{"compound": "bismuth orthoniobate", "space_group": "Cmc21", "method": "hybrid DFT (HSE06)", "a-axis length [Å]": 3.891, "unit-cell edge length b [Å]": 15.17, "c-axis lattice parameter [Å]": 5.681, "D_calc [g/cm^3]": 7.248, "avg. NN distance rNN [Å]": 1.997, "expt.": "BiNbO4 (phase not stated): density 7.297 g/cm³ (from XRD lattice parameters)"}
{"compound": "tungsten gallium carbide W2GaC", "space_group": "P63/mmc", "system": "at 4.5 GPa", "method": "DFT (PBEsol)", "remark": "without LO-TO splitting", "highest optical phonon frequency at Γ [1/cm]": 668}
{"compound": "ScRuCoIn", "space_group": "F-43m", "method": "hybrid DFT (HSE06)", "bulk elastic modulus [GPa]": 157}
{"compound": "intermetallic Ti3Rh2Pt", "space_group": "P4/mmm", "method": "DFT (PBEsol)", "enthalpy of formation [eV atom⁻¹]": -0.80}
{"compound": "Cs2Ba2AsSb", "space_group": "P4mm", "system": "at 0.5 GPa", "method": "hybrid DFT (HSE06)", "computed minimum vertical band gap [eV]": 1.574}
{"compound": "intermetallic TaWRu4Ir2", "space_group": "C2/m", "method": "r2SCAN+SOC", "enthalpy of formation [eV atom⁻¹]": -0.30}
{"compound": "intermetallic Ni2AgCuIn2", "space_group": "P3m1", "system": "-3% biaxial strain in the (11-20) plane", "method": "SevenNet-l3i5 (machine-learned potential)", "strain energy [meV per atom]": 11.31, "⟨σ∥⟩ (tension positive) [GPa]": -4.109}
{"compound": "YIn2SbTe6", "space_group": "Pm", "method": "r2SCAN+rVV10", "softest optical mode frequency at q = 0 (negative if unstable) [1/cm]": 24.23}
{"compound": "Cu2Al3", "space_group": "P-3m1", "system": "+3.6% shear strain between [11-20] and [0001]", "method": "DFT (PBEsol)", "remark": "without LO-TO splitting", "highest optical phonon frequency at Γ [1/cm]": 357}
{"compound": "MgSnPbTe3", "space_group": "Imm2", "method": "DFT (LDA)", "computed band gap Eg [eV]": 0.00}
{"compound": "intermetallic CoAu2CuSn2", "space_group": "Immm", "method": "hybrid DFT (HSE06)", "remark": "not the ground state", "total magnetic moment per atom [μB per atom]": 0.32}
{"compound": "AlGaP2Te6Se2", "space_group": "P1", "method": "DFT (r2SCAN)", "harmonic mean of the directional hole effective masses [m₀]": 0.603, "highest Γ-point phonon frequency of the simulation cell [1/cm]": 403.8, "AlPTe3Se–GaPTe3Se mixing energy (P1 endmembers as reference) [meV per atom]": -0.024}